amorphous InGaZnO4 cooled from the melt at 3 K/ps, O atom (bonded to 1 In, 1 Ga and 2 Zn; 3.73 Å from the defect) at interstitial H (charge -1; as a hydroxyl; nearest metals Zn at 2.3 Å, Zn at 2.5 Å, In at 2.6 Å, In at 2.6 Å and Ga at 3.0 Å)
functional: LAK on r²SCAN geometries
remark: such values missed their lab check; a learned potential made the glass; it may ionize in a larger cell; metals trap two of the electrons, and in HSE06 such forms are almost never as stable as charge +1
oxygen-17 quadrupolar coupling C_Q: -3.46 MHz

amorphous 2:1:2 indium-gallium-zinc oxide, O atom (bonded to 1 In, 1 Ga and 1 Zn at 1.90 to 2.08 Å), defect-free, quenched sample 1
functional: r2SCAN
remark: such values missed their lab check; a learned potential made the glass
oxygen-17 quadrupolar coupling C_Q: 3.15 MHz
ηQ: 0.62

amorphous In-Ga-Zn oxide (In:Ga:Zn = 2:3:1), O atom (bonded to 1 In and 2 Ga at 1.85 to 2.17 Å), defect-free, quenched sample 2
functional: r²SCAN with semicore states
remark: such values missed their lab check; a learned potential made the glass
oxygen-17 quadrupolar coupling C_Q: 5.37 MHz

amorphous 1:4:1 indium-gallium-zinc oxide, O atom (bonded to 3 Ga; 3.14 Å from the defect) at an O vacancy (charge +2; the missing O was bonded to 1 In and 2 Ga; nearest metals Ga at 1.7 Å, Ga at 2.1 Å, In at 2.8 Å, Zn at 3.0 Å and Ga at 3.4 Å)
functional: LAK on r²SCAN geometries
remark: such values missed their lab check; a learned potential made the glass
oxygen-17 quadrupolar coupling C_Q: 3.65 MHz

amorphous 10:1:1 indium-gallium-zinc oxide, O atom (bonded to 2 In and 1 Zn; 3.17 Å from the defect) at an O vacancy holding two H (charge +2; as one H on metal and a hydroxyl; the missing O was bonded to 3 In; nearest metals In at 1.8 Å, In at 2.3 Å, In at 2.3 Å, In at 3.2 Å and In at 3.6 Å)
functional: HSE06 on r²SCAN geometries
remark: such values missed their lab check; a learned potential made the glass
oxygen-17 quadrupolar coupling C_Q: 4.51 MHz

amorphous 1:1:2 indium-gallium-zinc oxide, O atom (bonded to 4 In; 2.88 Å from the defect) at an O vacancy (charge 0; the missing O was bonded to 2 In and 2 Zn; nearest metals Zn at 1.7 Å, In at 2.0 Å, In at 2.1 Å, Zn at 2.4 Å and In at 3.2 Å)
functional: HSE06 on r²SCAN geometries
remark: such values missed their lab check; a learned potential made the glass
oxygen-17 quadrupolar coupling C_Q: 5.50 MHz

amorphous 4:2:3 indium-gallium-zinc oxide, O atom (bonded to 2 In and 1 Zn; 3.17 Å from the defect) at interstitial H (charge +1; as a hydroxyl; nearest metals Zn at 2.4 Å, In at 2.4 Å, In at 2.7 Å, In at 2.8 Å and In at 3.0 Å)
functional: r2SCAN
remark: such values missed their lab check; a learned potential made the glass
oxygen-17 quadrupolar coupling C_Q: -5.40 MHz
ηQ: 0.80

amorphous 4:1:1 indium-gallium-zinc oxide, O atom (bonded to 1 In and 3 Zn; 3.38 Å from the defect) at an O vacancy holding one H (charge -1; as H on metal; the missing O was bonded to 1 In and 2 Ga; nearest metals Zn at 1.7 Å, In at 1.8 Å, In at 2.3 Å, In at 2.4 Å and Ga at 3.5 Å)
functional: HSE06 on r²SCAN geometries
remark: such values missed their lab check; a learned potential made the glass; metals trap two of the electrons, and in HSE06 such forms are almost never as stable as charge +1
oxygen-17 quadrupolar coupling C_Q: 1.26 MHz

amorphous In-Zn-O with In:Zn = 1:2, O atom (bonded to 1 In and 3 Zn; 2.93 Å from the defect) (the lower in coupling of 2 such) at an O vacancy holding one H (charge -1; as H on metal; the missing O was bonded to 1 In and 3 Zn; nearest metals In at 1.9 Å, Zn at 1.9 Å, Zn at 2.3 Å, Zn at 2.4 Å and Zn at 3.6 Å)
functional: r2SCAN
remark: such values missed their lab check; a learned potential made the glass; it may ionize in a larger cell; metals trap two of the electrons, and in HSE06 such forms are almost never as stable as charge +1
oxygen-17 quadrupolar coupling C_Q: -2.53 MHz
ηQ: 0.62

amorphous Ga2O3, O atom (bonded to 3 Ga; 3.21 Å from the defect) at an O vacancy (charge 0; the missing O was bonded to 3 Ga; nearest metals Ga at 1.5 Å, Ga at 1.6 Å, Ga at 2.5 Å, Ga at 3.3 Å and Ga at 3.3 Å)
functional: r2SCAN
remark: such values missed their lab check; a learned potential made the glass
oxygen-17 quadrupolar coupling C_Q: 3.92 MHz
ηQ: 0.68

amorphous In-Ga-Zn oxide (In:Ga:Zn = 1:3:2), O atom (bonded to 1 In and 2 Ga; 2.81 Å from the defect) at interstitial H (charge -1; as a hydroxyl; nearest metals Ga at 2.4 Å, Zn at 2.5 Å, In at 3.1 Å, Ga at 3.4 Å and Zn at 3.7 Å)
functional: LAK on r²SCAN geometries
remark: such values missed their lab check; a learned potential made the glass; it may ionize in a larger cell; metals trap two of the electrons, and in HSE06 such forms are almost never as stable as charge +1
oxygen-17 quadrupolar coupling C_Q: 3.85 MHz

amorphous 2:1:1 indium-gallium-zinc oxide, O atom (bonded to 3 In and 1 Ga; 2.83 Å from the defect) at an O vacancy holding two H (charge 0; as two H on metals; the missing O was bonded to 3 In and 1 Zn; nearest metals In at 2.0 Å, In at 2.2 Å, In at 2.3 Å, Zn at 3.1 Å and Ga at 3.6 Å)
functional: r2SCAN
remark: such values missed their lab check; a learned potential made the glass
oxygen-17 quadrupolar coupling C_Q: -1.84 MHz
ηQ: 0.49